Relaxed structures from a DFT study of the reaction Mg-O-H* + TiCl4 → Mg-O-TiCl3* + HCl (next cycle's ligand exchange; following O-H* + MgCp2 → O-Mg(C5H5)* + CpH and then O-Mg(C5H5)* + H2O → O-Mg(OH)* + CpH; the grafted Mg is bonded to two O and one OH of the surface) on α-cristobalite SiO2(101) with 4.9 single silanols per nm²

They can include metastable forms, forms that only their symmetry keeps from distorting, and reference structures, such as a clean host or a free molecule. Many lattices were held, and may come from another functional. Learned potentials proposed many of the starting structures, and made any amorphous part.

A slab (16 H, 1 Mg, 65 O and 32 Si atoms), relaxed in r2SCAN+rVV10 with the first 40 atoms held:
114
Lattice="12.8567 0 0 -2.0524 12.6918 0 0 0 25" pbc="T T F"
H 7.08 2.814 6
H 3.353 5.987 6
H -0.375 9.16 6
H 8.755 12.333 6
H 1.73 0.184 6.474
H 10.859 3.357 6.474
H 7.132 6.53 6.474
H 3.405 9.703 6.474
O 5.86 1.102 7.332
O 2.133 4.275 7.332
O 11.262 7.448 7.332
O 7.535 10.621 7.332
Si 6.589 2.542 7.355
Si 2.862 5.715 7.355
Si -0.866 8.888 7.355
Si 8.264 12.061 7.355
Si 2.254 0.295 7.843
O 9.267 0.518 7.774
Si 11.383 3.467 7.843
O 5.539 3.691 7.774
Si 7.656 6.64 7.843
O 1.812 6.864 7.774
Si 3.929 9.813 7.843
O 10.941 10.037 7.774
O 0 2.816 7.898
O 9.129 5.989 7.898
O 5.402 9.162 7.898
O 1.675 12.335 7.898
Si 5.232 0.017 8.345
O 2.383 1.84 8.29
Si 1.505 3.19 8.345
O 11.512 5.013 8.29
Si 10.634 6.363 8.345
O 7.785 8.186 8.29
Si 6.907 9.536 8.345
O 4.058 11.358 8.29
O 7.806 2.577 8.414
O 4.078 5.75 8.414
O 0.351 8.923 8.414
O 9.481 12.096 8.414
Si 9.109 1.721 8.848
O 10.407 2.679 8.865
Si 5.38 4.896 8.853
O 6.681 5.851 8.863
Si 1.649 8.065 8.856
O 2.954 9.019 8.864
Si 10.776 11.235 8.853
O -0.775 12.189 8.864
O 1.515 3.802 9.838
O 10.65 7.014 9.819
O 6.92 10.196 9.816
O 5.292 0.6 9.861
O 8.928 1.145 10.348
O 1.45 7.482 10.348
O 10.525 10.655 10.337
O 5.198 4.342 10.356
O 9.141 5.375 11.212
Si 9.951 6.779 11.247
O 5.4 8.551 11.194
Si 6.216 9.947 11.235
O 1.617 11.711 11.225
Si 4.506 0.394 11.252
O -0.006 2.17 11.25
Si 0.829 3.565 11.278
O 3.611 1.695 11.553
O -0.172 4.799 11.589
O 8.933 7.992 11.567
O 5.195 11.171 11.553
Si 9.351 1.402 11.888
Si 5.62 4.587 11.901
Si 1.884 7.739 11.892
Si 11.01 10.852 11.871
O -0.397 10.2 12.07
O 10.794 0.772 12.23
O 9.465 2.968 12.244
O 7.09 3.978 12.194
O 3.358 7.131 12.167
O 1.993 9.302 12.24
O -1.737 12.423 12.238
O 5.749 6.161 12.262
Si 12.367 1.119 12.397
O 1.96 3.546 12.43
Si 8.644 4.353 12.374
O 11.098 6.774 12.386
Si 4.9 7.529 12.361
O 7.352 9.958 12.383
Si 1.124 10.669 12.418
O 5.582 0.3 12.533
Si -0.423 5.923 12.73
Si 8.681 9.095 12.728
Si 4.99 12.256 12.722
O 8.206 0.674 12.79
Si 3.333 2.744 12.798
O 4.545 3.835 12.829
O 0.831 6.936 12.829
O 9.939 10.1 12.833
O 8.921 5.044 13.827
O 5.153 8.276 13.798
O 1.324 11.333 13.831
O -0.206 1.779 13.862
H 0.722 1.769 14.142
H 9.847 5.025 14.119
O -0.784 5.197 14.147
H 6.068 8.23 14.119
O 8.313 8.345 14.129
O 3.2 1.938 14.153
H 4.877 10.524 14.16
O 4.941 11.494 14.18
H -0.378 4.339 14.318
H 8.672 7.459 14.265
Mg 4.052 0.28 14.368
H 4.147 12.34 15.419
O 5.468 0.22 15.765
H 5.855 0.985 16.2

A slab (3 Cl, 15 H, 1 Mg, 65 O, 32 Si and 1 Ti atoms), relaxed in r2SCAN+rVV10 with the first 40 atoms held:
117
Lattice="12.8567 0 0 -2.0524 12.6918 0 0 0 25" pbc="T T F"
H 7.08 2.814 6
H 3.353 5.987 6
H -0.375 9.16 6
H 8.755 12.333 6
H 1.73 0.184 6.474
H 10.859 3.357 6.474
H 7.132 6.53 6.474
H 3.405 9.703 6.474
O 5.86 1.102 7.332
O 2.133 4.275 7.332
O 11.262 7.448 7.332
O 7.535 10.621 7.332
Si 6.589 2.542 7.355
Si 2.862 5.715 7.355
Si -0.866 8.888 7.355
Si 8.264 12.061 7.355
Si 2.254 0.295 7.843
O 9.267 0.518 7.774
Si 11.383 3.467 7.843
O 5.539 3.691 7.774
Si 7.656 6.64 7.843
O 1.812 6.864 7.774
Si 3.929 9.813 7.843
O 10.941 10.037 7.774
O 0 2.816 7.898
O 9.129 5.989 7.898
O 5.402 9.162 7.898
O 1.675 12.335 7.898
Si 5.232 0.017 8.345
O 2.383 1.84 8.29
Si 1.505 3.19 8.345
O 11.512 5.013 8.29
Si 10.634 6.363 8.345
O 7.785 8.186 8.29
Si 6.907 9.536 8.345
O 4.058 11.358 8.29
O 7.806 2.577 8.414
O 4.078 5.75 8.414
O 0.351 8.923 8.414
O 9.481 12.096 8.414
Si 9.103 1.721 8.846
Si 5.377 4.898 8.838
O 10.41 2.67 8.868
O 6.684 5.846 8.867
Si 1.652 8.065 8.858
O 2.956 9.021 8.862
Si 10.778 11.236 8.859
O -0.775 12.193 8.865
O 5.303 0.639 9.836
O 10.671 6.97 9.839
O 6.914 10.191 9.823
O 1.535 3.766 9.86
O 8.86 1.157 10.34
O 5.147 4.317 10.322
O 1.477 7.484 10.351
O 10.56 10.676 10.357
O 1.741 11.612 11.149
Si 4.546 0.332 11.218
O 5.523 8.452 11.204
O 0.045 2.13 11.295
Si 0.879 3.52 11.316
O 9.259 5.289 11.285
Si 10.047 6.707 11.302
Si 6.279 9.877 11.267
O 3.553 1.556 11.559
O 9.009 7.903 11.628
O -0.099 4.749 11.664
O 5.213 11.043 11.661
Si 5.689 4.507 11.829
Si 9.365 1.322 11.865
Si 1.963 7.712 11.886
Si 11.073 10.829 11.892
O 10.815 0.643 12.032
O 7.143 3.828 11.975
O 3.439 7.078 12.105
O -0.315 10.21 12.054
O 9.496 2.862 12.329
O 5.825 6.055 12.258
O 2.075 9.267 12.266
O -1.713 12.389 12.332
O 5.663 0.36 12.443
Si 12.341 1.061 12.373
Si 8.657 4.248 12.366
O 11.207 6.716 12.423
Si 4.984 7.434 12.359
O 7.447 9.909 12.38
Si 1.218 10.645 12.397
O 2.036 3.456 12.463
Si 3.421 2.679 12.709
Si 5.001 12.218 12.731
O 8.298 0.529 12.802
O 4.643 3.724 12.779
Si -0.306 5.887 12.81
O 0.929 6.923 12.839
Si 8.763 9.036 12.759
O 10.031 10.032 12.846
O 12.466 1.814 13.816
O 8.762 4.997 13.803
O 5.213 8.143 13.809
O 1.442 11.398 13.758
O 3.497 1.823 14.123
H 6.118 8.105 14.154
O 8.384 8.332 14.177
O 4.581 11.658 14.218
H -0.564 4.248 14.297
O -0.45 5.204 14.266
Mg 4.642 0.01 14.431
H 8.8 7.483 14.368
H 4.752 10.736 14.448
H 12.379 1.283 14.611
H 8.517 4.474 14.58
H 3.644 2.385 14.912
Cl 7.909 2.507 15.727
O 5.255 0.787 16.086
Cl 4.537 3.809 16.396
Ti 5.969 2.122 16.807
Cl 6.258 1.774 18.963

A slab (3 Cl, 15 H, 1 Mg, 65 O, 32 Si and 1 Ti atoms), relaxed in r2SCAN+rVV10 with the first 40 atoms held:
117
Lattice="12.8567 0 0 -2.0524 12.6918 0 0 0 25" pbc="T T F"
H 7.08 2.814 6
H 3.353 5.987 6
H -0.375 9.16 6
H 8.755 12.333 6
H 1.73 0.184 6.474
H 10.859 3.357 6.474
H 7.132 6.53 6.474
H 3.405 9.703 6.474
O 5.86 1.102 7.332
O 2.133 4.275 7.332
O 11.262 7.448 7.332
O 7.535 10.621 7.332
Si 6.589 2.542 7.355
Si 2.862 5.715 7.355
Si -0.866 8.888 7.355
Si 8.264 12.061 7.355
Si 2.254 0.295 7.843
O 9.267 0.518 7.774
Si 11.383 3.467 7.843
O 5.539 3.691 7.774
Si 7.656 6.64 7.843
O 1.812 6.864 7.774
Si 3.929 9.813 7.843
O 10.941 10.037 7.774
O 0 2.816 7.898
O 9.129 5.989 7.898
O 5.402 9.162 7.898
O 1.675 12.335 7.898
Si 5.232 0.017 8.345
O 2.383 1.84 8.29
Si 1.505 3.19 8.345
O 11.512 5.013 8.29
Si 10.634 6.363 8.345
O 7.785 8.186 8.29
Si 6.907 9.536 8.345
O 4.058 11.358 8.29
O 7.806 2.577 8.414
O 4.078 5.75 8.414
O 0.351 8.923 8.414
O 9.481 12.096 8.414
Si 9.104 1.722 8.843
Si 5.379 4.897 8.835
O 10.409 2.672 8.868
O 6.682 5.848 8.867
Si 1.652 8.066 8.857
O 2.956 9.02 8.862
Si 10.779 11.235 8.857
O -0.775 12.194 8.864
O 5.303 0.648 9.83
O 10.673 6.981 9.834
O 6.893 10.188 9.829
O 1.527 3.768 9.863
O 8.87 1.15 10.336
O 5.165 4.287 10.31
O 1.479 7.481 10.349
O 10.569 10.659 10.349
O 1.748 11.601 11.122
Si 4.544 0.322 11.205
O 0.042 2.124 11.284
Si 0.867 3.516 11.319
O 9.242 5.32 11.278
Si 10.044 6.729 11.295
O 5.522 8.491 11.274
Si 6.289 9.909 11.298
O 3.549 1.546 11.555
O 9.021 7.933 11.629
O -0.099 4.751 11.686
O 5.251 11.095 11.714
Si 9.398 1.349 11.849
Si 5.702 4.501 11.815
Si 1.984 7.707 11.879
Si 11.103 10.825 11.876
O 10.832 0.649 12.03
O 7.152 3.816 12.001
O -0.29 10.191 12.037
O 3.452 7.054 12.084
O 5.849 6.052 12.201
O 9.547 2.897 12.271
O 2.102 9.263 12.255
O -1.661 12.392 12.276
O 5.654 0.348 12.429
Si 12.361 1.042 12.372
Si 8.671 4.257 12.35
O 11.204 6.717 12.414
Si 4.992 7.418 12.38
O 7.48 9.945 12.386
Si 1.239 10.637 12.38
O 2.025 3.432 12.47
Si 3.427 2.681 12.69
O 8.311 0.619 12.814
O 4.636 3.735 12.764
Si -0.299 5.911 12.814
O 0.949 6.925 12.837
Si 8.787 9.067 12.764
O 10.065 10.048 12.848
Si 5.027 12.291 12.757
O 1.459 11.411 13.731
O 8.816 4.962 13.81
O 12.408 1.688 13.862
O 5.181 8.009 13.872
O 3.513 1.831 14.119
H 6.084 8.099 14.204
O 8.414 8.37 14.186
O -0.413 5.284 14.299
O 4.621 11.823 14.28
H 0.338 1.547 14.394
H 11.785 4.598 14.442
H 8.872 7.551 14.408
Mg 2.624 12.684 14.432
H 8.321 4.562 14.538
H 3.747 2.357 14.897
H 5.256 11.964 15.005
Cl 6.483 3.699 15.745
O 5.195 0.855 16.096
Cl 8.322 0.606 16.561
Ti 6.405 1.739 16.857
Cl 5.907 2.032 18.979

A slab (3 Cl, 15 H, 1 Mg, 65 O, 32 Si and 1 Ti atoms), relaxed in r2SCAN+rVV10 with the first 40 atoms held:
117
Lattice="12.8567 0 0 -2.0524 12.6918 0 0 0 25" pbc="T T F"
H 7.08 2.814 6
H 3.353 5.987 6
H -0.375 9.16 6
H 8.755 12.333 6
H 1.73 0.184 6.474
H 10.859 3.357 6.474
H 7.132 6.53 6.474
H 3.405 9.703 6.474
O 5.86 1.102 7.332
O 2.133 4.275 7.332
O 11.262 7.448 7.332
O 7.535 10.621 7.332
Si 6.589 2.542 7.355
Si 2.862 5.715 7.355
Si -0.866 8.888 7.355
Si 8.264 12.061 7.355
Si 2.254 0.295 7.843
O 9.267 0.518 7.774
Si 11.383 3.467 7.843
O 5.539 3.691 7.774
Si 7.656 6.64 7.843
O 1.812 6.864 7.774
Si 3.929 9.813 7.843
O 10.941 10.037 7.774
O 0 2.816 7.898
O 9.129 5.989 7.898
O 5.402 9.162 7.898
O 1.675 12.335 7.898
Si 5.232 0.017 8.345
O 2.383 1.84 8.29
Si 1.505 3.19 8.345
O 11.512 5.013 8.29
Si 10.634 6.363 8.345
O 7.785 8.186 8.29
Si 6.907 9.536 8.345
O 4.058 11.358 8.29
O 7.806 2.577 8.414
O 4.078 5.75 8.414
O 0.351 8.923 8.414
O 9.481 12.096 8.414
Si 9.104 1.722 8.841
Si 5.384 4.897 8.84
O 10.411 2.671 8.867
O 6.681 5.855 8.864
Si 1.649 8.064 8.86
O 2.955 9.017 8.863
Si 10.778 11.235 8.858
O -0.776 12.194 8.866
O 5.286 0.647 9.832
O 10.671 7.013 9.817
O 6.876 10.186 9.832
O 1.544 3.756 9.867
O 8.873 1.144 10.33
O 5.225 4.288 10.322
O 1.455 7.474 10.35
O 10.548 10.669 10.352
O 1.73 11.602 11.125
Si 4.525 0.326 11.209
O 9.235 5.313 11.198
O 0.059 2.12 11.308
Si 0.894 3.507 11.325
Si 10.008 6.737 11.255
O 5.455 8.528 11.28
Si 6.258 9.926 11.301
O 3.535 1.553 11.567
O 8.968 7.919 11.602
O -0.089 4.739 11.663
O 5.247 11.129 11.731
Si 9.4 1.358 11.84
Si 5.722 4.537 11.84
Si 1.942 7.692 11.887
Si 11.07 10.811 11.884
O 10.826 0.641 12.038
O -0.32 10.187 12.03
O 7.182 3.904 12.117
O 3.409 7.045 12.098
O 9.578 2.912 12.227
O 5.825 6.099 12.197
O 2.056 9.248 12.261
O -1.707 12.369 12.327
O 5.636 0.359 12.428
Si 12.357 1.045 12.382
Si 8.732 4.286 12.352
O 11.171 6.737 12.375
Si 4.943 7.445 12.385
O 7.452 9.937 12.387
Si 1.209 10.634 12.376
O 2.039 3.448 12.488
Si 3.445 2.687 12.712
O 8.3 0.66 12.811
O 4.644 3.756 12.756
Si -0.36 5.896 12.767
O 0.903 6.894 12.844
Si 8.748 9.039 12.755
O 10.035 10.012 12.842
Si 5.015 12.329 12.769
O 1.425 11.4 13.728
O 12.496 1.781 13.831
O 8.961 4.973 13.81
O 5.116 8.038 13.878
O 3.587 1.861 14.144
H 9.866 4.94 14.154
O -0.744 5.205 14.193
H 6.013 8.128 14.225
O 8.382 8.323 14.167
H 8.719 7.431 14.319
O 4.623 11.882 14.302
H -0.301 4.38 14.418
Mg 2.569 12.668 14.461
H 12.411 1.24 14.62
H 3.889 2.426 14.884
H 5.224 12.13 15.024
Cl 5.346 3.66 16.213
O 5.047 0.571 16.251
Cl 8.12 1.202 16.391
Ti 6.016 1.682 17.048
Cl 5.751 1.529 19.23

A slab (3 Cl, 15 H, 1 Mg, 65 O, 32 Si and 1 Ti atoms), relaxed in r2SCAN+rVV10 with the first 40 atoms held:
117
Lattice="12.8567 0 0 -2.0524 12.6918 0 0 0 25" pbc="T T F"
H 7.08 2.814 6
H 3.353 5.987 6
H -0.375 9.16 6
H 8.755 12.333 6
H 1.73 0.184 6.474
H 10.859 3.357 6.474
H 7.132 6.53 6.474
H 3.405 9.703 6.474
O 5.86 1.102 7.332
O 2.133 4.275 7.332
O 11.262 7.448 7.332
O 7.535 10.621 7.332
Si 6.589 2.542 7.355
Si 2.862 5.715 7.355
Si -0.866 8.888 7.355
Si 8.264 12.061 7.355
Si 2.254 0.294 7.843
O 9.266 0.518 7.774
Si 11.383 3.467 7.843
O 5.539 3.691 7.774
Si 7.656 6.64 7.843
O 1.812 6.864 7.774
Si 3.929 9.813 7.843
O 10.942 10.037 7.774
O 0 2.816 7.898
O 9.129 5.989 7.898
O 5.402 9.162 7.898
O 1.675 12.335 7.898
Si 5.232 0.017 8.345
O 2.383 1.84 8.29
Si 1.505 3.19 8.345
O 11.512 5.013 8.29
Si 10.634 6.363 8.345
O 7.785 8.186 8.29
Si 6.907 9.536 8.345
O 4.058 11.358 8.29
O 7.806 2.577 8.414
O 4.078 5.75 8.414
O 0.351 8.923 8.414
O 9.48 12.096 8.414
Si 9.104 1.721 8.841
Si 5.384 4.897 8.839
O 10.41 2.671 8.868
O 6.68 5.856 8.865
Si 1.65 8.065 8.86
O 2.956 9.018 8.864
Si 10.778 11.235 8.858
O -0.776 12.194 8.866
O 5.288 0.651 9.83
O 10.668 7.014 9.818
O 6.874 10.19 9.83
O 1.543 3.758 9.866
O 8.877 1.136 10.329
O 5.226 4.287 10.322
O 10.55 10.665 10.35
O 1.459 7.475 10.35
O 1.731 11.608 11.123
Si 4.527 0.332 11.207
O 9.232 5.321 11.207
O 0.054 2.13 11.312
Si 0.893 3.515 11.326
Si 10.008 6.742 11.259
O 5.462 8.531 11.285
Si 6.26 9.932 11.301
O 3.536 1.559 11.564
O 8.973 7.928 11.611
O -0.083 4.752 11.665
O 5.245 11.132 11.731
Si 9.404 1.356 11.838
Si 5.725 4.537 11.839
Si 1.949 7.699 11.886
Si 11.077 10.814 11.88
O 10.831 0.641 12.044
O -0.314 10.187 12.028
O 7.183 3.902 12.117
O 3.415 7.05 12.099
O 9.581 2.911 12.214
O 5.829 6.1 12.193
O 2.065 9.255 12.256
O -1.695 12.374 12.312
O 5.638 0.366 12.425
Si 12.363 1.046 12.382
Si 8.733 4.283 12.353
O 11.174 6.743 12.378
Si 4.95 7.446 12.388
O 7.458 9.953 12.382
Si 1.215 10.638 12.373
O 2.041 3.455 12.487
Si 3.446 2.692 12.709
O 8.304 0.661 12.81
O 4.645 3.76 12.756
Si -0.355 5.908 12.771
O 0.908 6.906 12.845
Si 8.751 9.056 12.756
O 10.041 10.023 12.844
Si 5.015 12.333 12.769
O 1.428 11.405 13.726
O 12.512 1.766 13.837
O 8.963 4.952 13.817
O 5.124 8.034 13.883
O 3.587 1.865 14.141
H 9.869 4.92 14.16
O -0.736 5.225 14.201
H 6.022 8.125 14.226
O 8.371 8.357 14.174
O 4.62 11.891 14.303
H 8.755 7.496 14.374
H -0.259 4.429 14.458
Mg 2.568 12.675 14.462
H 12.475 1.205 14.617
H 3.893 2.431 14.879
H 5.225 12.13 15.025
Cl 5.369 3.664 16.185
O 5.025 0.58 16.256
Cl 8.106 1.165 16.427
Ti 6.003 1.687 17.05
Cl 5.697 1.577 19.229

A slab (3 Cl, 15 H, 1 Mg, 65 O, 32 Si and 1 Ti atoms), relaxed in r2SCAN+rVV10 with the first 40 atoms held:
117
Lattice="12.8567 0 0 -2.0524 12.6918 0 0 0 25" pbc="T T F"
H 7.08 2.814 6
H 3.353 5.987 6
H -0.375 9.16 6
H 8.755 12.333 6
H 1.73 0.184 6.474
H 10.859 3.357 6.474
H 7.132 6.53 6.474
H 3.405 9.703 6.474
O 5.86 1.102 7.332
O 2.133 4.275 7.332
O 11.262 7.448 7.332
O 7.535 10.621 7.332
Si 6.589 2.542 7.355
Si 2.862 5.715 7.355
Si -0.866 8.888 7.355
Si 8.264 12.061 7.355
Si 2.254 0.294 7.843
O 9.266 0.518 7.774
Si 11.383 3.467 7.843
O 5.539 3.691 7.774
Si 7.656 6.64 7.843
O 1.812 6.864 7.774
Si 3.929 9.813 7.843
O 10.942 10.037 7.774
O 0 2.816 7.898
O 9.129 5.989 7.898
O 5.402 9.162 7.898
O 1.675 12.335 7.898
Si 5.232 0.017 8.345
O 2.383 1.84 8.29
Si 1.505 3.19 8.345
O 11.512 5.013 8.29
Si 10.634 6.363 8.345
O 7.785 8.186 8.29
Si 6.907 9.536 8.345
O 4.058 11.358 8.29
O 7.806 2.577 8.414
O 4.078 5.75 8.414
O 0.351 8.923 8.414
O 9.48 12.096 8.414
Si 9.105 1.722 8.844
Si 5.382 4.896 8.843
O 10.411 2.67 8.868
O 6.681 5.853 8.865
Si 1.65 8.064 8.86
O 2.955 9.018 8.863
Si 10.777 11.235 8.857
O -0.776 12.194 8.866
O 5.293 0.645 9.832
O 10.669 7.015 9.816
O 6.884 10.187 9.829
O 1.536 3.767 9.861
O 8.878 1.153 10.338
O 5.209 4.297 10.33
O 10.548 10.666 10.349
O 1.462 7.478 10.352
O 1.723 11.622 11.138
Si 4.526 0.344 11.21
O 9.244 5.302 11.189
O 0.056 2.136 11.312
Si 0.885 3.528 11.32
Si 10.002 6.734 11.252
O 5.454 8.518 11.26
Si 6.251 9.92 11.289
O 3.543 1.58 11.545
O 8.955 7.913 11.597
O -0.098 4.759 11.658
O 5.231 11.121 11.701
Si 5.71 4.535 11.85
Si 9.396 1.354 11.855
Si 1.939 7.708 11.891
Si 11.066 10.812 11.881
O -0.323 10.191 12.035
O 10.832 0.658 12.054
O 7.177 3.913 12.101
O 3.405 7.066 12.122
O 5.81 6.096 12.217
O 9.554 2.905 12.264
O 2.055 9.264 12.259
O -1.706 12.372 12.316
O 5.637 0.382 12.432
Si 12.367 1.053 12.386
Si 8.723 4.291 12.353
O 11.162 6.749 12.377
Si 4.945 7.454 12.385
O 7.437 9.936 12.386
Si 1.204 10.648 12.384
O 2.038 3.484 12.473
Si 3.428 2.697 12.706
Si 8.739 9.038 12.746
Si 5.001 12.314 12.748
O 8.31 0.611 12.81
O 4.646 3.745 12.776
Si -0.367 5.913 12.768
O 0.894 6.914 12.844
O 10.023 10.014 12.834
O 1.415 11.408 13.74
O 12.533 1.769 13.842
O 8.95 5.018 13.792
O 5.161 8.079 13.864
O 3.489 1.825 14.11
H 9.838 4.942 14.169
O -0.745 5.227 14.196
H 6.068 8.082 14.2
O 8.37 8.323 14.16
H 8.718 7.435 14.313
O 4.547 11.837 14.256
Mg 4.599 0.004 14.469
H -0.264 4.434 14.455
H 12.588 1.199 14.613
H 3.494 2.359 14.935
H 5.147 11.466 14.907
Cl 7.256 2.565 15.525
O 4.967 0.587 16.273
Cl 3.951 3.524 16.71
Ti 5.61 1.997 16.918
Cl 6.293 1.676 18.993
